Computed values

* F interstitial in amorphous In-Ga-Zn-O (In:Ga:Zn = 1:1:4), site occupied as fluoride at defect charge -1, F lying 2.02 and 2.07 Å from two Zn cations and 2.23 Å from one In, electron chemical potential at the CBM, ½F2 reference state: r2SCAN (remark: a learned potential made the glass; not checked against measurements; one site in one model) formation energy in charge state -1 -3.26 eV
* cobalt (space group P63/mmc, #194), freestanding 0.2-nm-thick (0001)-oriented thin film, 1 atom thick, at 300 K, current in the [1-100] direction: RPBE on rescaled PBEsol geometries (remark: not checked against measurements) G_ball/W (ΔEF = -0.2 eV) 7.09 G₀/nm, G_ball/W (ΔEF = -0.1 eV) 7.30 G₀/nm, G_ball/W (ΔEF = +0.1 eV) 8.05 G₀/nm, G_ball/W (ΔEF = +0.2 eV) 7.97 G₀/nm
* the gas-phase dissociation BCl2(NHMe) → BCl2 + NHMe: B2GP-PLYP-D3(BJ)//ωB97X-D3(BJ) (remark: not checked against measurements) BDE(0 K) 5.57 eV
* amorphous InGaZnO4, O atom (bonded to 2 Ga and 1 Zn; 2.91 Å from the defect) at an O vacancy (charge +2; the missing O was bonded to 1 In, 1 Ga and 2 Zn; nearest metals Zn at 1.9 Å, Ga at 2.4 Å, Zn at 2.5 Å, In at 2.6 Å and Ga at 3.4 Å): r2SCAN (remark: not checked against measurements; a learned potential made the glass; includes a lasting rearrangement of the glass; without the cell's charged background, about 0.2 eV higher per unit of positive charge; with the core hole its sign may differ) initial-state O 1s core-level binding energy shift relative to the O average in the defect-free film 0.09 eV, O 1s binding energy shift in the initial-state approximation, relative to the same atom without the defect 0.07 eV
* platinum silicide(110) (space group Pnma, #62), outer planes as cut: Si/Pt/Pt/Si at depths of 0.0/0.5/0.6/1.1 Å, axes: 5.7 × 3.6 × 6.0 Å: r2SCAN+rVV10//rev-vdW-DF2 (remark: not checked against measurements) surface energy per unit area 1.8 J/m²
* gas-phase reaction [ZnH(NH2)]2 → 2 ZnH(NH2): ωB97M-V//PBE0-D3(BJ) (remark: not checked against measurements) ΔH_298K of dissociation 131.7 kJ mol⁻¹, Gibbs free energy of reaction at 298 K and 1 bar 81 kJ mol⁻¹, Gibbs free energy of reaction at 500 K and 1 bar 46 kJ mol⁻¹, Gibbs free energy of reaction at 700 K and 1 bar 11 kJ mol⁻¹
* NH3 adsorbed on Ru(0001) precovered with 1.9 chd per nm², 1.59 nm² cell, chd: 1,3-cyclohexadiene: RPBE//rev-vdW-DF2 (remark: the same calculation in rev-vdW-DF2 missed its lab check on clean surfaces) adsorption energy (negative values indicate binding) -0.26 eV
* ordered Hf0.5Zr0.5O2 (space group Pc, #7), Ti(Hf), polar orthorhombic phase, Hf and Zr in alternate (001) planes, charge +2, spin 1, about C1 symmetry, nucleus: Hf with 7 O at 2.11 to 2.22 Å, 3.28 Å from the atom with the most spin: DD-PBE0 on HSE06 geometries (remark: hardly checked against measurements for such a metal; a lower, rearranged state exists; the isotropic part lacks core polarization) isotropic component of the ¹⁷⁷Hf hyperfine tensor -6.79 MHz, b(¹⁷⁷Hf) in A∥ = a + 2b -0.26 MHz